Calculated properties

As measured, As2Te3 (C2/m) has an electron mass of 0.36 m_e (300 K). According to r²SCAN, alpha-As2Te3 [C2/m] has an electron effective mass of 0.19 electron masses. At the r2SCAN+U level, InCrO3 [R3c] shows an electron effective mass of 0.42 electron masses. According to HSE06 with spin-orbit coupling where it matters, ZnGeSe2 [P3m1] has an electron effective mass of 0.28 electron masses. At the r²SCAN level, C1 In2 O5 [#8] shows an electron effective mass of 0.37 electron masses. At the r²SCAN level, Cu2 Ge1 S4 Sr1 [#23] shows an electron effective mass of 0.45 electron masses. At the r2SCAN+rVV10 level, Ge1 In1 S1 [#166] shows an electron effective mass of 0.10 electron masses. According to r²SCAN, As1 Sb1 Te3 [#156] has an electron effective mass of 0.13 electron masses. According to r²SCAN, H1 Li1 Nb2 O4 [#166] has an electron effective mass of 1.76 electron masses. According to r²SCAN, Bi1 O6 Sr2 Ta1 [#2] has an electron effective mass of 0.72 electron masses. At the r²SCAN level, KTlSe [Pnma] shows an electron effective mass of 0.63 electron masses. At the r2SCAN+rVV10 level, Hg3 I2 In2 Se5 [#1] shows an electron effective mass of 0.15 electron masses. According to r²SCAN, CaZn2O3 [Cmc21] has an electron effective mass of 0.35 electron masses. According to r2SCAN+rVV10, HgPSe2S [P-1] has an electron effective mass of 0.46 electron masses. According to r2SCAN+D4, PtGeTe [Pca21] has an electron effective mass of 0.51 electron masses. According to r²SCAN, LaFeN2 [P3121] has an electron effective mass of 2.96 electron masses. At the r2SCAN+D4 level, bismuth(III) bromide [#58] shows an electron effective mass of 0.85 electron masses.